Calculated properties

Task: estimate the SevenNet-l3i5 (machine-learned potential) result for TiSi3C4 in Pmm2, no. 25 ((001) biaxial strain, ε∥ = +1%, ε⊥ = 0).
Answer: strain-induced change in total energy 2.755 meV per atom and average in-plane stress (σxx + σyy)/2 (tensile > 0) 3.947 GPa